First-principles data

rock-salt ZnO (Fm-3m), +1.5% uniaxial strain along [001], other dimensions held by GW (G0W0@HSE06) (remark: doubtful: the differences between the cells may be largely numerical noise or rounding) → computed bandgap 3.06 eV [lab value: unstrained ZnO (hexagonal): band gap = 3.2 eV (300 K, direct)]
Ba2V3O9 (P21), +1.5% strain applied along the [001] axis by r2SCAN+D3(BJ)-ATM → largest atomic spin magnetic moment 0.769 μB, E(ε) − E(0) 0.885 meV atom⁻¹, σ_uniaxial (tensile > 0) 1.283 GPa
CaCd2ZnSe4 (R3m) by DFT-PBEsol → lowest optical-branch frequency at the BZ center (negative for an imaginary mode) 14.91 1/cm
La3Y3InGa2Ge3 (C2) by MACE-MPA-0 (machine-learned potential) → Hill-averaged shear modulus GH 33.99 GPa, Hill-averaged Young's modulus 85.46 GPa, highest Gamma-point phonon wavenumber of the calculated cell 173.3 1/cm, energy relative to the composition-weighted average of LaYGaGe and LaYInGe in their Amm2 forms 5.645 meV atom⁻¹, Voigt-Reuss-Hill Poisson ratio ν_VRH 0.257, polycrystalline longitudinal sound velocity 4.129 km/s
Hg2ZnSeTe2 (Imm2), at 4.5 GPa by DFT-PBEsol → V/N 27.9 Å³/atom
La3In2 (Immm), (010)-plane biaxial strain: -2.4% by hybrid DFT (HSE06) → density of states N(E) averaged over approximately EF ± 0.2 eV 0.613 states/eV per atom, E(ε) − E(0) 9.169 meV atom⁻¹, average in-plane stress (tensile positive) -1.970 GPa
MgPtIn (F-43m) by LAK → formation energy per atom -0.70 eV per atom
Hf2AlC MAX phase (P63/mmc), constrained to the Hf2GaC lattice by SevenNet-0 (machine-learned potential) → lowest optical-branch frequency at the BZ center (negative for an imaginary mode) 40.18 1/cm